Simulation summary

InV2Zn5 (space group #21) by HSE12s -> DOS within ~0.2 eV of E_F 0.291 states/eV per atom, degree of spin polarisation around E_F -30.01 %, largest single-site spin moment (m_max) 2.831 Bohr magnetons
Al2FePt (space group #123) by mBEEF -> DOS within ~0.2 eV of E_F 0.214 states/eV per atom, average Fermi velocity 6.115 10⁵ m/s
AuPd (space group #156) by vdW-DF3-opt2 -> DOS within ~0.2 eV of E_F 1.043 states/eV per atom, average Fermi velocity 3.252 10⁵ m/s
Mo2Ta2V (space group #166) by r2SCAN+SOC -> DOS within ~0.2 eV of E_F 0.849 states/eV per atom